| crystal | space group | functional | bulk modulus [GPa] |
|---|---|---|---|
| MgHfTiO5 | Cmc2_1, No. 36 | SevenNet-0 (machine-learned potential) | 148 |
| SrAuZn2Ge | Fmm2, No. 42 | DFT (PBEsol) | 74 |
| Nb5Mo4 | I4/mmm | SevenNet-l3i5 (machine-learned potential) | 207 |
| Sc2NbSi2 | P4/mbm, No. 127 | SevenNet-l3i5 (machine-learned potential) | 125 |
| Sn3P2Se6 | P-3, No. 147 | DFT (PBEsol) | 38 |
| RhPdZnGa | P4mm, No. 99 | SevenNet-l3i5 (machine-learned potential) | 156 |
| Sc4Ni2GaGe4 | C2/m | DFT (PBEsol) | 113 |
| PdSiGe2P2 | P1, No. 1 | PET-MAD-S 1.6 (machine-learned potential) | 95 |
| CsZnAs | C2/m, No. 12 | PET-OMat-S (machine-learned potential) | 16 |
| Hf4NiGe4 | C2/m, No. 12 | PET-OMat-S (machine-learned potential) | 134 |
| Hf3TiCr2Si4 | Amm2, No. 38 | DFT (PBEsol) | 175 |
| In2Al2Te5S | Cm, No. 8 | MACE-MPA-0+D3(BJ) (machine-learned potential) | 29 |
| Ti3MoC3 | Cmcm, No. 63 | PET-OMAD-S (machine-learned potential) | 231 |
| HfAu5 | C2/m | PET-OMAD-S (machine-learned potential) | 155 |
| SrBeAsH | P3m1 | SevenNet-0 (machine-learned potential) | 67 |
| CsRb2LaF6 | C2/m, No. 12 | DFT (PBEsol) | 25 |
| La2RuIr3 | P6_3/mmc, No. 194 | PET-OMat-S (machine-learned potential) | 159 |
| Fe4Co3 | I4/mmm, No. 139 | EAM (force field) | 185 |
| Au3InSbBi | P2_1/m, No. 11 | DFT (PBEsol) | 79 |
| Ti4CoNiAl5 | Pm, No. 6 | MACE-MPA-0 (machine-learned potential) | 119 |
| Li2AgAsSe4 | I-42m | PET-MAD-S 1.6 (machine-learned potential) | 33 |
| YIr5 | P6/mmm, No. 191 | MACE-MPA-0 (machine-learned potential) | 239 |
| Mg2Y4MnCrB2 | I4/mmm, No. 139 | MACE-MPA-0 (machine-learned potential) | 51 |
| Cs2PbCl2At2 | I4/mmm, No. 139 | PET-MAD-S 1.6 (machine-learned potential) | 14 |
| Cu2TeBr6 | R-3 | rVV10 | 20 |
| KHI2 | I4/mcm, No. 140 | DFT-LDA | 16 |
| MgTl2SiSe4 | I-42m, No. 121 | PET-MAD-S 1.6 (machine-learned potential) | 28 |
| Ba5O4 | I4/m, No. 87 | DFT (PBEsol) | 50 |
| Ga2Al2P3As | Cmm2, No. 35 | HSE06 hybrid DFT | 84 |
| CaMg5La4 | P4/mmm, No. 123 | DFT (PBEsol) | 34 |
| W6Si3CN2 | P2, No. 3 | PET-MAD-S 1.6 (machine-learned potential) | 270 |
| Fe2Pt4Pd3 | C2/m, No. 12 | EAM (force field) | 259 |